Simulation summary

V2SeS in P-6m2 by MACE-MPA-0 (machine-learned potential) (remark: not the ground state; doubtful: it relaxed to a cell whose proportions differ from the given one's by over 8%; without LO-TO splitting) -> highest-frequency Γ mode without LO–TO splitting 270 cm^-1